At the G0W0 from r²SCAN level, tetragonal double perovskite Sr2CdWO6 (I4/m, no. 87) (start: r²SCAN, carriers: electrons) shows an electron mass by G0W0, in the lightest direction of 1.90 mₑ, an electron mass by G0W0, in the heaviest direction of 2.40 mₑ, an assured density-of-states mass of the electrons by G0W0 of 3.02 mₑ, a complexity factor of the electrons by G0W0 of 1.7 and an assured complexity factor of the electrons by G0W0 of 1.6.

At the G0W0 from r²SCAN level, Ga4Se3S (P6_3mc, no. 186) shows an electron mass by G0W0, in the lightest direction of 0.23 mₑ and an electron mass by G0W0, in the heaviest direction of 0.34 mₑ.

According to G0W0 from r²SCAN, In4Se3S (R3m, no. 160) (start: r²SCAN, carriers: electrons) has an electron mass by G0W0, in the lightest direction of 0.14 mₑ, an electron mass by G0W0, in the heaviest direction of 0.17 mₑ, an assured density-of-states mass of the electrons by G0W0 of 0.15 mₑ, a complexity factor of the electrons by G0W0 of 1 and an assured complexity factor of the electrons by G0W0 of 1.